Computed values

At the r2SCAN level, the (100) surface of CaRuNiGa2 in I-4m2 (4.1 Å film) shows a specific surface energy of 1.42 J m⁻².

At the r2SCAN level, an aluminum-on-silicon substitution (Al_Si) (6-fold site) in Sc3Si5 in P31m (1 in every 15 substituted) shows an electronic DOS in a window of about ±0.4 eV centered on the Fermi energy of 0.328 states/eV per atom.

At the r2SCAN+D3(BJ) level, a titanium-on-niobium substitution (Ti_Nb) in NbAuS3 in P21/m (1 in every 6 substituted) shows a length of lattice vector a of 7.456 Å, a unit-cell parameter b of 3.248 Å, a unit cell dimension c of 9.110 Å, an avg. dopant–NN distance (7 neighbors) of 2.479 Å and a change in average atomic volume of -0.600 %.

At the r2SCAN+SOC level, the (010) surface of SrRu2Ge2 in Fddd (7.8 Å film) shows a specific surface energy of 1.68 J m⁻².

According to r2SCAN+D3(BJ)-ATM, a neutral hydrogen interstitial (H_i) in Al2Se3 in P3m1 (cell size N_atoms = 45) has a calculated maximum gap around the Fermi energy of 1.881 eV and a calculated HOMO-LUMO energy gap ΔEHL of 0.000 eV. In the lab, undoped Al2Se3 (defect wurtzite, P63mc) shows a band gap of 3.1 eV (300 K).

At the r2SCAN+SOC level, AlGaSc2N4(0 1 0) in C2/m (t_film = 6.1 Å) shows an IP of 4.12 eV.

According to HSE06, Sn substituting for Al in Ca3Al2As4 in C2/c (1 in 8) has a calculated maximum gap around the Fermi energy of 1.175 eV and a calculated HOMO-LUMO energy gap ΔEHL of 0.000 eV.

At the HSE06 level, AgTi3S6(11-20) in R-3 (t_film = 8.8 Å) shows a work function Φ of 5.27 eV.

At the PBEsol level, the (100) surface of Ba2SrS3 in Immm (11.0 Å film) shows a specific surface energy of 0.78 J m⁻².

At the r2SCAN level, CuMgBa in P4/nmm shows an electronic DOS in a window of about ±0.4 eV centered on the Fermi energy of 0.701 states/eV per atom.

According to r2SCAN, a (010)-oriented film of MoW2Nb (~9 Å thick, indexed on the ordered crystal's axes, outermost Mo replaced by Ta) has a work function Φ of 4.76 eV.

According to PBEsol, TaMnNi5Rh in Pmmm has a formation energy of -0.26 eV/atom.